Computed values

PET-OMAD-S (machine-learned potential) run on InBNP [#160] finished: elastic stiffness constant C44 = 42.89 GPa, Poisson's ratio from the Hill-averaged bulk and shear moduli = 0.288, longitudinal sound velocity v_l (polycrystalline) = 6.484 km s⁻¹, transverse elastic wave velocity in the polycrystal = 3.537 km s⁻¹, elastic Debye temperature θ_D = 490.4 K
DFT (PBEsol) run on zinc-blende CdS, at 2 GPa finished: elastic stiffness constant C44 = 24.49 GPa, Poisson's ratio from the Hill-averaged bulk and shear moduli = 0.394, longitudinal sound velocity v_l (polycrystalline) = 4.300 km s⁻¹, transverse elastic wave velocity in the polycrystal = 1.796 km s⁻¹, elastic Debye temperature θ_D = 209.8 K [expt.: CdS (P63mc) at ambient pressure: Poisson's ratio = 0.38, Debye temperature = 219 K; CdS (hexagonal, point group 6mm, P63mc) at ambient pressure: transverse speed of sound = 1800 m/s (single crystal, shear mode); CdS (wurtzite, P63mc) at ambient pressure: longitudinal speed of sound = 4.24 km/s]
MACE-MPA-0 (machine-learned potential) run on TiVCN [#156] finished: elastic stiffness constant C44 = 115.3 GPa, Poisson's ratio from the Hill-averaged bulk and shear moduli = 0.275, longitudinal sound velocity v_l (polycrystalline) = 9.143 km s⁻¹, transverse elastic wave velocity in the polycrystal = 5.095 km s⁻¹, elastic Debye temperature θ_D = 805.5 K
PET-MAD-S 1.6+D3(BJ) (machine-learned potential) run on LiAsH6 [R-3] finished: elastic stiffness constant C44 = 16.37 GPa, Poisson's ratio from the Hill-averaged bulk and shear moduli = 0.162, longitudinal sound velocity v_l (polycrystalline) = 3.788 km s⁻¹, transverse elastic wave velocity in the polycrystal = 2.406 km s⁻¹, elastic Debye temperature θ_D = 381.7 K
DFT (PBEsol) run on SrGaGeH [#156] finished: elastic stiffness constant C44 = 41.96 GPa, Poisson's ratio from the Hill-averaged bulk and shear moduli = 0.180, longitudinal sound velocity v_l (polycrystalline) = 4.595 km s⁻¹, transverse elastic wave velocity in the polycrystal = 2.870 km s⁻¹, elastic Debye temperature θ_D = 355.3 K
SevenNet-0 (machine-learned potential) run on HfZrTiN3 [I4mm] finished: elastic stiffness constant C44 = 78.12 GPa, Poisson's ratio from the Hill-averaged bulk and shear moduli = 0.329, longitudinal sound velocity v_l (polycrystalline) = 7.006 km s⁻¹, transverse elastic wave velocity in the polycrystal = 3.534 km s⁻¹, elastic Debye temperature θ_D = 525.6 K
PET-MAD-S 1.6 (machine-learned potential) run on Al4AsSb3 [P-4m2] finished: elastic stiffness constant C44 = 41.10 GPa, Poisson's ratio from the Hill-averaged bulk and shear moduli = 0.260, Vickers hardness H_V from an empirical formula = 4.682 GPa, longitudinal sound velocity v_l (polycrystalline) = 4.835 km s⁻¹, transverse elastic wave velocity in the polycrystal = 2.753 km s⁻¹, elastic Debye temperature θ_D = 300.7 K
PBEsol+D3 run on GeSSe [#156] finished: elastic stiffness constant C44 = 11.66 GPa, Poisson's ratio from the Hill-averaged bulk and shear moduli = 0.274